Computed values

When hexagonal CaZnGe (space group P6₃/mmc, #194) is calculated with SevenNet-l3i5 (machine-learned potential), the Hill shear modulus is 24.21 GPa, the VRH-averaged elastic modulus E is 62.87 GPa, the single-crystal elastic constant C11 is 105.5 GPa, the single-crystal elastic constant C12 is 43.68 GPa, the single-crystal elastic constant C13 is 34.12 GPa and the single-crystal elastic constant C33 is 58.28 GPa.